Simulation summary

Crystal  Symmetry  System  Functional  Remark  Result
amorphous InGaO_x (In/Ga = 1/2)  -  O atom (of a hydroxyl; neighbours Ga at 1.88 Å (which has 4 O), In at 2.21 Å (5 O); H at 0.975 Å; 0.97 Å from the defect) at interstitial H (charge -1; as a hydroxyl; nearest metals Ga at 2.4 Å, Ga at 2.5 Å, Ga at 2.8 Å, In at 2.9 Å and In at 3.2 Å)  r2SCAN ΔSCF  a learned potential made the glass; metals trap two of the electrons, and in HSE06 such forms are almost never as stable as charge +1; includes a lasting rearrangement of the glass; without the cell's charged background, about 0.2 eV higher per unit of positive charge  core-electron binding energy shift ΔCEBE of O 1s from the O mean in the defect-free film 1.19 eV
am-InGaZnO$_{4}$ with a surface OH concentration of 6.9 per nm²  -  O atom (in C4H11O3Si; bonded to H and Si; accepting an H bond from O, donating an H bond to O) of the adsorbed product of the step O-Si(OEt)3* + H2O → O-Si(OH)(OEt)2* + EtOH (earlier: Si(OEt)4 binds at O-H and loses OEt as EtOH), coverage = 0.86/nm2  r2SCAN ΔSCF on r2SCAN+rVV10 geometries  not checked against measurements; one small patch, and a learned potential made the glass; the surface is metastable, as it has a lower form; the product may have lower forms  O 1s BE shift from O with 2 bonded H neighbors in H$_{2}$O vapor -3.55 eV; O 1s XPS shift due to initial-state effects, relative to O with 2 bonded H neighbors in H$_{2}$O vapor -0.83 eV; electronic relaxation part of the oxygen 1s XPS shift, referenced to O attached to 2 H in H$_{2}$O vapour -2.72 eV
amorphous InGaO_x (In/Ga = 1/5)  -  O atom (neighbours Ga at 1.83 Å (which has 5 O), Ga at 2.00 Å (5 O), In at 2.08 Å (6 O); 2.41 Å from the defect) at interstitial H (charge -1; as H on metal; nearest metals Ga at 1.5 Å, Ga at 2.7 Å, Ga at 2.8 Å, Ga at 2.9 Å and Ga at 3.1 Å)  HSE06 ΔSCF on r2SCAN geometries  not checked against measurements; a learned potential made the glass; usually not the lowest form at this charge; without the cell's charged background, about 0.2 eV higher per unit of positive charge  core-electron binding energy shift ΔCEBE of O 1s from the O mean in the defect-free film -0.14 eV
amorphous HfO2 on amorphous In3GaZn2O8  -  O atom (bonded to 1 H at 0.99 Å, 1 Zn at 2.13 Å, 1 Hf at 2.20 Å and 1 In at 2.37 Å; bonded to the added H; 0.6 Å into the amorphous In3GaZn2O8 from the interface) at an O vacancy with added H (charge +3; 1.1 Å into the amorphous In3GaZn2O8 from the interface) in a stack  r2SCAN ΔSCF on HSE06 geometries  atoms' shifts narrowly missed their lab check; one small model of the interface; includes a wider rearrangement of the stack; atoms move off their sites; the passivant doesn't stay bonded at the defect  change in the same atom's O 1s binding energy on introducing the defect 1.82 eV
amorphous InGaZnO$_{4}$ with an amorphous SiO$_{2}$ overlayer  -  O atom (bonded to 1 O at 1.45 Å and 2 Zn at 1.99 to 2.04 Å; bonded to the added O; 2.5 Å into the amorphous InGaZnO4 from the interface) at interstitial O (charge 0; 1.7 Å into the amorphous InGaZnO4 from the interface) in a stack  HSE06 ΔSCF  atoms' shifts narrowly missed their lab check; one small model of the interface  change in the same atom's O 1s binding energy on introducing the defect 1.35 eV
amorphous InGaO_x (In/Ga = 2/1)  -  O atom (neighbours Ga at 1.95 Å (which has 5 O), In at 2.13 Å (6 O), In at 2.16 Å (6 O), In at 2.22 Å (6 O)), quenched sample no. 7, free of defects  LAK ΔSCF on r2SCAN geometries  not checked against measurements; a learned potential made the glass  core-electron binding energy shift ΔCEBE of O 1s from the O mean in the defect-free film 0.17 eV
hydroxylated rutile SnO$_{2}$(110) with 4.7 terminal and 4.7 bridging OH per nm²  -  O atom (in HOZn; bonded to H and Zn; accepting an H bond from O) of the adsorbed product of the step O-ZnEt* + H2O → O-Zn(OH)* + C2H6 (earlier: ZnEt2 binds at O-H and loses Et as C2H6), coverage = 0.78/nm2  PBEsol ΔSCF on r2SCAN+rVV10 geometries  not checked against measurements; the product may have lower forms  O 1s BE shift from O with 2 bonded H neighbors in H$_{2}$O vapor -3.57 eV
amorphous HfO$_{2}$ with a surface fluorine density of 6.7 nm⁻²  -  O atom (bonded to H and C, and to Hf of the surface; donating an H bond to F) of intact adsorbed EtOH, coverage = 0.84/nm2  HSE06 ΔSCF on r2SCAN+rVV10 geometries  not checked against measurements; one small patch, and a learned potential made the glass; the surface is metastable, as it has a lower form; a bond of the surface opens  O 1s XPS binding-energy shift relative to O bonded to H and C in gaseous ethanol 0.51 eV
HfSiO4  I41/amd  La on Hf's site next to P on Si's site, charge 0, atom: O with 1 P at 1.53 Å, 1 Hf at 2.24 Å and 1 La at 2.51 Å, 1.5 Å from the defect  HSE06 ΔSCF on r2SCAN geometries  such values missed their lab check  O 1s binding energy shift with respect to the pristine bulk 0.88 eV
bare Cu(111)  -  O atom (in C11H10Co2O5; bonded to C; O-C 1.16 Å; one of 4 alike) of the adsorbed product of the step CCTBA → CO* + C11H10Co2O5* (CCTBA dissociates at its Co-C bond), coverage 1.14 per nm²  RPBE ΔSCF on r2SCAN+rVV10 geometries  not checked against measurements; the product may have lower forms  ΔE$_{B}$(O 1s) + Φ(adsorbate-free surface), relative to gaseous Co2(CO)6(HC≡CtBu), O bonded to C -2.87 eV
surface-hydroxylated m-ZrO$_{2}$($\bar{1}$11) (4.5 OH_br/nm²)  -  O atom (bonded to C and Si, and to Zr of the surface) of intact adsorbed SiMe3(OMe), coverage = 0.75/nm2  r2SCAN ΔSCF on r2SCAN+rVV10 geometries  not checked against measurements; a bond of the surface opens  core-level O 1s binding-energy shift (relative to O bonded to C and Si in gaseous SiMe3(OMe)) -0.06 eV; initial-state part of the O 1s shift (relative to O bonded to C and Si in gaseous SiMe3(OMe)) 1.45 eV; final-state (screening) part of the O 1s shift (relative to O bonded to C and Si in gaseous SiMe3(OMe)) -1.51 eV
Si(001)–Si$_{4}$O$_{5}$N$_{2}$ interface  -  O atom (bonded to 2 Si at 1.62 to 1.63 Å with an angle of 151°; 2.3 Å from the defect's centre; 0.3 Å into the amorphous Si4O5N2 from the interface) at interstitial H (charge +1; 1.3 Å into the Si from the interface) in a stack  r2SCAN ΔSCF on HSE06 geometries  atoms' shifts narrowly missed their lab check; one small model of the interface  O 1s CLS vs. mean BE inside defect-free a-Si$_{4}$O$_{5}$N$_{2}$ -0.13 eV
amorphous In-Ga-Zn oxide (In:Ga:Zn = 1:3:2)  -  O atom (neighbours Ga at 1.84 Å (which has 3 O), Ga at 1.89 Å (4 O), Zn at 2.01 Å (4 O); 1.87 Å from the defect) at an O vacancy with one H 3.8 Å away (charge -1; as H on metal; the missing O was bonded to 3 Ga; the metals nearest to the vacant site are Ga at 1.4 Å, In at 2.1 Å, Zn at 2.4 Å, Ga at 3.3 Å and Ga at 3.4 Å)  LAK ΔSCF on r2SCAN geometries  not checked against measurements; a learned potential made the glass; metals trap two of the electrons, and in HSE06 such forms are almost never as stable as charge +1; without the cell's charged background, about 0.2 eV higher per unit of positive charge  core-electron binding energy shift ΔCEBE of O 1s from the O mean in the defect-free film -0.53 eV
4H-SiC  P6$_{3}$mc  Ti–O defect pair (Ti$_{Si}$–O$_{i}$), 4H polytype, charge -2, on the Si site with 4 C at 1.88 to 1.89 Å, atom: O with 3 Si at 1.77 to 1.80 Å, 1 Ti at 1.90 Å and 3 C at 2.29 to 2.31 Å, part of the defect  r2SCAN ΔSCF  such values missed their lab check  O 1s core-level shift with respect to O_C in the +2 charge state -4.65 eV; initial-state O 1s binding-energy shift with respect to the O_C defect with charge +2 -5.27 eV; final-state relaxation contribution to the O 1s BE shift (reference: O on the C sublattice at charge +2) 0.62 eV
pristine hexagonal La$_{2}$O$_{3}$(0001)  -  surface O atom (bonded to O and 3 La; 1.4 Å below the adsorbate-free surface's top heavy atom) beside reacted ClF3 (split into ClF (on La) and 2 × F (on La)), coverage = 0.83/nm2  r2SCAN ΔSCF on r2SCAN+rVV10 geometries  its lab check passed, but had no case like this; the substrate's O line converged slowly; other products may be lower; a little less sure, as it converged slowly  oxygen 1s core-electron binding energy shift (ΔCEBE) from the same level in the substrate 3.01 eV; ΔBE_final(O 1s) vs. substrate peak 0.41 eV
non-crystalline In–Ga–Zn oxide with [In]:[Ga]:[Zn] = 2:1:3  -  O atom (neighbours Zn at 1.94 Å (which has 4 O), Ga at 1.96 Å (5 O), Zn at 2.03 Å (4 O), Zn at 2.06 Å (5 O); 3.04 Å from the defect) at an O vacancy holding one H (charge +1; as H on metal; the missing O was bonded to 1 In and 2 Zn; nearest metals Zn at 1.8 Å, In at 2.0 Å, Zn at 2.6 Å, Zn at 3.4 Å and Zn at 3.4 Å)  r2SCAN ΔSCF  not checked against measurements; a learned potential made the glass; without the cell's charged background, about 0.2 eV higher per unit of positive charge  core-electron binding energy shift ΔCEBE of O 1s from the O mean in the defect-free film 0.67 eV